First-principles data

We ran HSE06 on a complex of Hf-site Lu and O-site S in monoclinic HfO₂ [P2₁/c] (charge 0, spin 1/2, on the O site with 3 Hf at a mean 2.08 Å, about C1 symmetry, nucleus: Hf with 6 O at 2.05 to 2.23 Å and 1 S at 2.44 Å, 2.44 Å from the atom with the most spin) (remark: this charge is never the stable one; the isotropic part lacks core polarization) and found that its ¹⁷⁷Hf A-tensor eigenvalue of smallest magnitude is 3.76 MHz, its ¹⁷⁷Hf HFC principal value Aii (second largest in magnitude) is 4.49 MHz and its ¹⁷⁷Hf principal hyperfine coupling constant (largest in magnitude) is 12.6 MHz.